Crystal & System & Method & Remark & Mean Born effective charge of Pb along a [e] & Mean Born effective charge of Pb along b [e] & Mean Born effective charge of Pb along c [e] & Mean Born effective charge of Ti along a [e] & Mean Born effective charge of Ti along b [e] & Mean Born effective charge of Ti along c [e] \\
\hline
perovskite PbTiO3 with 4 Zr for Ti in 8 formula units & one quasi-random cell, stress-free, space group Cc, pseudocubic axes a ≤ b ≤ c & PBEsol on r²SCAN+rVV10 geometries & not checked against measurements & 3.68 & 3.53 & 3.53 & 5.76 & 5.45 & 5.45 \\